rev-vdW-DF2 predicts that CH₃N(CH₃)CH₂CH₂NCH₃_ads → CH₃N(CH₃)CH₂CHNCH₃_ads + H_ads on aluminum-terminated Ni₂Al₃(10-11) has a r(C···H) of the scissile bond in the transition structure of 2.32 Å, an abs(ν_imag) at the TS, rigid slab of 481 cm⁻¹, a q_ads(TS), net Bader charge of -1.43 e and a ZPE(TS) − ZPE(reactant state) of -0.22 eV.

rev-vdW-DF2 predicts that the surface reaction CHCHCHCHCHCHO_ads → CHCHCCHCHCHO_ads + H_ads on single-crystal Rh(100) has a r(C···H) of the scissile bond in the transition structure of 1.58 Å, an abs(ν_imag) at the TS, rigid slab of 774 cm⁻¹, a q_ads(TS), net Bader charge of -0.86 e and a ZPE(TS) − ZPE(reactant state) of -0.17 eV.

rev-vdW-DF2 predicts that cyclo[CH₂CH₂CH₂CHCH]* → cyclo[CH₂CH₂CHCHCH]* + H* on Ir(100) has a r(C···H) of the scissile bond in the transition structure of 1.49 Å, an abs(ν_imag) at the TS, rigid slab of 772 cm⁻¹, a q_ads(TS), net Bader charge of -0.01 e and a ZPE(TS) − ZPE(reactant state) of -0.11 eV.

rev-vdW-DF2 predicts that the dissociation of adsorbed CH₃C(C)CH₂ into adsorbed CH₃C(C)CH and H on the Al/Ru-terminated RuAl(110) surface has a r(C···H) of the scissile bond in the transition structure of 1.56 Å, an abs(ν_imag) at the TS, rigid slab of 826 cm⁻¹, a q_ads(TS), net Bader charge of -1.41 e and a ZPE(TS) − ZPE(reactant state) of -0.15 eV.

rev-vdW-DF2 gives the elementary step *Cp → *cyclo[CCHCHCHCH] + *H on the Si/Ti termination of Ti₅Si₃(0001) (remark: the program warned about an electronic state) a r(C···H) of the scissile bond in the transition structure of 1.53 Å, an abs(ν_imag) at the TS, rigid slab of 1087 cm⁻¹, a q_ads(TS), net Bader charge of -1.14 e and a ZPE(TS) − ZPE(reactant state) of -0.15 eV.

rev-vdW-DF2 gives the reaction CH₃OH* → CH₂OH* + H* on Ru(10-15) precovered with 0.6 p-cymene per nm² (1.69 nm² cell, cymene: p-cymene) (remark: the search may have missed a lower arrangement of the layer) a r(C···H) of the scissile bond in the transition structure of 1.44 Å, an abs(ν_imag) at the TS, rigid slab of 848 cm⁻¹, a q_ads(TS), net Bader charge of -0.15 e and a ZPE(TS) − ZPE(reactant state) of -0.17 eV.